First-principles data

## Zn4Sb2S (No. 139)
GGA-PBEsol results
theoretical band gap: 0.00 eV

## MnAs2O6 (P-31m), spins up-up-down
GGA-PBEsol results
largest spin moment on one atom: 4.482 μB
energy relative to the parallel start: -13.22 meV per Mn atom

## SrCaO2 (R-3m), +2% biaxial strain in the (0001) plane, other dimensions held
GGA-PBEsol results
electron effective mass: 0.53 electron masses

## Sc5GeS4 (No. 87)
SevenNet-l3i5 (machine-learned potential) results
remark: without LO-TO splitting
highest zone-center phonon: 276 cm⁻¹

## Ni7PtCoFe3 (No. 47)
MACE-MPA-0 (machine-learned potential) results
shear modulus (Hill average): 100.7 GPa
Young's modulus (Hill average): 260.3 GPa
Poisson's ratio (Hill average): 0.293
longitudinal speed of sound in a polycrystal: 5.903 km/s
transverse speed of sound in a polycrystal: 3.193 km/s
elastic Debye temperature: 467.8 K

## MnCo2Ga3 (P4/mmm), at 8 GPa
GGA-PBEsol results
change in volume: -4.045 %

## Ga2Ca2O5 (No. 46), (001) plane strained biaxially by -2%
GW (G0W0@HSE06) results
theoretical band gap: 5.18 eV

## Ga2S3 (No. 8), [001] axis strained uniaxially by -0.8%
LMBJ results
remark: doubtful
hole mass (harmonic mean over directions): 1.354 m_e

## C12H11Cl3CoN6 (No. 2), at a pressure of 1 GPa
r2SCAN+D3(BJ) results
lowest optical phonon at the zone centre (negative if imaginary): 19.33 cm⁻¹

## PbLaBiZrO6 (R3)
SevenNet-0 (machine-learned potential) results
remark: without LO-TO splitting
highest zone-center phonon: 580 cm⁻¹

## hexaiodobenzene (C6I6)
r2SCAN+D3(BJ) results
electron effective mass: 0.65 electron masses

## Y2BiO2 (I4/mmm), +3.6% uniaxial strain along [100]
r2SCAN meta-GGA results
lattice constant c: 13.43 Å
density: 6.811 g/cm³
mean distance to the nearest neighbour: 2.479 Å
shortest distance from O to its first shell of neighbours: 2.206 Å
longest distance from O to its first shell of neighbours: 2.261 Å
mean transverse strain: -1.201 %
expt.: unstrained Y2BiO2 (ThCr2Si2 type, I4/mmm): a = 3.873, c = 13.186 Å (polycrystal, reduced with Y, 75 mol% purity, powder XRD Rietveld)